Calculated properties

CaRhFeAsP (Imm2) by r2SCAN meta-GGA => theoretical band gap 0.00 eV
rhombohedral In3Ga4N3As4 (R3m) by r2SCAN meta-GGA => volume 19.7 Å³/atom
monoclinic C5H5BO4 (P21/c), (001) biaxial strain, ε = +2.4% by DD-RSH-CAM => theoretical smallest direct gap 5.469 eV
orthorhombic AlGaNAs (Pmm2), Pmm2 ordering, 22% unlike pairs by HSE06 hybrid DFT (remark: doubtful: it includes the strain energy of another functional's geometry) => energy of formation -0.43 eV/atom
orthorhombic InAl4P2As3 (Imm2) by r2SCAN meta-GGA => energy of formation -0.61 eV/atom
Co8Pt (I4/mmm), +1% uniaxial strain along [110], other dimensions held by DFT (PBEsol) => net moment 1.50 μB/atom
orthorhombic CdHg3MgSe5 (Imm2) by HSE06 hybrid DFT => reflectance at 589 nm 23.71 %, refractive index at 589 nm 2.822, extinction coefficient at 589 nm 0.434, refractive index at 193 nm 2.259, extinction coefficient at 193 nm 1.482
C10H4Br2N4S4 (P21/c), at 2 GPa by r²SCAN+D3(BJ) => longest distance from H to its first shell of neighbours 1.081 Å, change in volume -10.58 %
orthorhombic Ge2H6O2Te (Cmcm) by r²SCAN+D3(BJ)-ATM => mean electron mass 0.47 m_e
triclinic C4H8N3O4As (P1) by N12 (remark: doubtful) => mean electron mass 5.40 m_e
monoclinic Li3POSe3 (Cm) by r2SCAN meta-GGA => density 3.263 g/cm³, mean distance to the nearest neighbour 1.968 Å, lattice constant a 8.222 Å, lattice constant b 8.208 Å, lattice constant c 6.066 Å, β of the conventional cell 130.8 °
trigonal IrCoPbO6 (P-31c) by MACE-MPA-0 (machine-learned potential) => transverse speed of sound in a polycrystal 2.174 km/s, elastic Debye temperature 308.6 K
trigonal SrMg5P4 (P-3m1), +0.75% shear, axes [11-20] and [0001] by HSE06 hybrid DFT => theoretical smallest direct gap 2.652 eV, energy relative to the unstrained cell 0.138 meV/atom, shear stress 0.276 GPa
orthorhombic HfCuSi (Pnma) by r2SCAN meta-GGA => lattice constant a 6.414 Å, lattice constant b 3.874 Å, lattice constant c 7.218 Å, density 10.01 g/cm³, mean distance to the nearest neighbour 2.477 Å
tetragonal UCu2Si2 (P4/nmm) by PET-OMat-S (machine-learned potential) => shear modulus (Hill average) 53.63 GPa, Young's modulus (Hill average) 140.1 GPa, elastic constant C11 180.9 GPa, elastic constant C12 81.06 GPa, elastic constant C13 97.45 GPa, elastic constant C33 168.8 GPa
tetragonal La2FeIr4Pb3 (P-4m2) by r2SCAN meta-GGA => volume 22.1 Å³/atom
tetragonal Cs2TeCl4I2 (I4/m) by PET-OMat-S (machine-learned potential) => shear modulus (Hill average) 2.59 GPa, Young's modulus (Hill average) 6.50 GPa, elastic constant C11 10.75 GPa, elastic constant C12 1.74 GPa, elastic constant C13 2.40 GPa, elastic constant C33 6.28 GPa
La2CoNiCu2Si4 (P4mm), +3% biaxial strain in the (110) plane by rMS-RPBEl => volume 17.0 Å³/atom
hexagonal-diamond Ge (P63/mmc), +4.5% biaxial strain in the (11-20) plane by MS-PBEl (remark: doubtful: the result may have an error that comes from the set-up or the analysis) => energy relative to the unstrained cell 47.38 meV/atom
tetragonal CuCa2GaTe4 (I-42m) by DFT (PBEsol) => mean electron mass 0.16 m_e
hexagonal TaMnC (P-62m) by r2SCAN meta-GGA => volume 10.4 Å³/atom
TiTa2NbS8 (P2/m), +1.8% shear strain between [100] and [001] by HISS => density of states within about 0.4 eV of the Fermi level 0.362 states/eV per atom
orthorhombic LiLa2O3H (Immm), +4.5% shear, axes [100] and [010] by MS-PBEl => theoretical band gap 2.34 eV
tetragonal Lu2FeGaC (P4/mmm) by DFT (PBEsol) (remark: without LO-TO splitting) => top optical phonon 780 cm-1
TaMo2 (Fd-3m) by HSE06 hybrid DFT => theoretical band gap 0.00 eV
trigonal Mn3Co5Pd2 (P3m1) by PET-OMat-S (machine-learned potential) => volume 11.7 Å³/atom
fergusonite LuNbO4 (C2/c), +1% uniaxial strain along [010] by HSE12s+SOC => theoretical band gap 5.60 eV
orthorhombic Be2STe (Pmc21) by DFT (PBEsol) => lowest optical phonon at the zone centre (negative if imaginary) 71.37 cm⁻¹
CoNi2 (P-3m1) by EAM (force field) => lowest optical phonon at the zone centre (negative if imaginary) 118.8 cm⁻¹
tetragonal Cu2CrSe4 (I-42m), [001] axis strained uniaxially by -1% by r²SCAN+rVV10 => energy relative to the unstrained cell 0.323 meV/atom, uniaxial stress, positive in tension -0.297 GPa
V7Ge (Pm-3) by DFT (PBEsol) => density of states within about 0.2 eV of the Fermi level 0.925 states/eV per atom, shear modulus (Hill average) 88.89 GPa, Young's modulus (Hill average) 231.9 GPa, elastic constant C11 312.9 GPa, elastic constant C12 140.0 GPa, elastic constant C44 90.57 GPa
BaZrPd2Sb2 (P-3m1) by r2SCAN meta-GGA => volume 25.0 Å³/atom